Calculated properties

compound	symmetry	case	method	result
Cs2AgPbF6	Fm-3m	-	HSE06 hybrid DFT	formation energy per atom -2.21 eV per atom
1T-tantalum diselenide	-	-2% uniaxial strain along [1-100]	r2SCAN+D3(BJ)	mean lateral strain ε_lat 0.403 %